Calculated properties

We ran r2SCAN on Pd1 Si1 Sr1 (P21/c) and found that its N(EF) is 0.26 per eV per atom.

We ran r2SCAN+rVV10 on Mn2 Te2 Y5 (Cmcm) and found that its N(EF) is 0.51 per eV per atom.

When CaLaPt10Sb2 (R-3) is calculated with r2SCAN, the N(EF) is 0.67 per eV per atom.

We ran r2SCAN on Ga1 Pd2 Sr1 Zn1 (I-4m2) and found that its N(EF) is 0.39 per eV per atom.

When Ca1 Pd1 Si1 (P21/c) is calculated with r2SCAN, the N(EF) is 0.37 per eV per atom.

When Pd1 Pu1 S3 Tl1 (Cmcm) is calculated with r2SCAN, the N(EF) is 0.21 per eV per atom.

When Cu2 Pt9 Ta1 (P4/mmm) is calculated with r2SCAN, the N(EF) is 1.06 per eV per atom.

We ran r2SCAN on Ag2 Au3 Mg1 (Cmmm) and found that its N(EF) is 0.27 per eV per atom.